DFT results

trigonal ordered InP₀.₅As₀.₅ (space group P3m1), P3m1 chemical order, 38% hetero-pairs
functional: GFN1-xTB (tight binding)
mean atomic volume: 27.3 Å³/atom